Simulation summary

* Cu4In3Bi (Pmm2): HSE12 calculated band gap 0.00 eV
* C2N2O (Cmce): r2SCAN+D4 calculated band gap 5.39 eV
* Ta2HfGe3C6 (P3m1): HSE06 calculated band gap 0.00 eV
* Hf2Zr6ON (P4/mmm), ordered P4/mmm structure with 67% unlike-atom pairs: r2SCAN calculated band gap 0.00 eV